Simulation summary

At the r²SCAN+rVV10 level, the etch step (*Si)2(*SiH)SiH + I(g) → (*Si)2(*SiH)Si• + HI(g) (I• taking H) on (100) silicon with a 2×1 dimer reconstruction and every dimer atom singly H-terminated (computational cell spanning 1.18 nm² in the surface plane) (remark: not checked against measurements; without the halogen atom's spin-orbit coupling) shows an adsorption energy before reaction (negative if bound) of -0.53 eV and a reaction energy (from the separated reactants to the separated products) of 0.08 eV. At the PBE0-D3(BJ)//ωB97X-D3(BJ) level, the gas-phase dissociative ionization e⁻ + AlH(nBu) → Al(nBu)⁺ + H + 2 e⁻ (remark: not checked against measurements) shows a thermochemical threshold energy at 0 K of 9.08 eV.